compound; space group; method; remark; formation energy [eV per atom]
Al₆Co₅Mn; Cmmm; DFT (r2SCAN); doubtful; -0.47